{"compound": "cubic Y2O3", "space_group": "Ia-3", "system": "Al on Y's site next to Ge on Y's site, in its lowest form at each charge", "method": "DD-r²SCAN", "remark": "not checked against measurements", "relaxation volume in charge state +1 with the Fermi level at the valence band maximum [Å^3]": -24.1, "relaxation volume for q = +1, E_F at the CBM [Å^3]": -19.4, "lower bound over defect orientations of the formation energy change per unit tensile biaxial strain in the (001) plane, charge +1, Fermi level at VBM [meV/%]": 175, "maximum dE_f/dε over defect orientations for biaxial tensile strain in the (001) plane, q = +1, E_F at the VBM [meV/%]": 334, "lowest slope of formation energy vs. tensile strain among defect orientations, uniaxial stress along [110], charge +1, Fermi level at the valence band maximum [meV/%]": 32, "maximum strain derivative of the defect formation energy over orientations, uniaxial tension along [110], charge state +1, Fermi level at the VBM [meV/%]": 189}